antipolar orthorhombic (Pbca) Hf0.5Zr0.5O2 with Si on 6.25% of the cation sites, clamped to the polar phase's (111) plane at 0% biaxial strain, in its own lowest orientation, one quasi-random Hf15Zr15Si2O64 cell
functional: DFT (LDA)
remark: not checked against measurements
computed band gap (counting any defect levels): 3.59 eV